Formula; System; Theory; d(Cl–H) at the TS (bond formed) [Å]; Transition-state interatomic distance of the Si–Cl bond broken in the reaction [Å]; Transition-state interatomic distance of the Ge–H bond broken in the reaction [Å]; Lower-bound estimate of the transition structure's imaginary frequency [cm-1]
otherwise H-covered Ge(110); "reaction SiCl3* + H* → SiCl2* + HCl(g) (elimination from an adsorbed fragment; the group's Cl leaves with the other site's H) at two bonded surface atoms (Ge-SiCl3 and Ge-H), 1.36 nm² cell"; r2SCAN+rVV10; 1.47; 2.79; 1.91; 281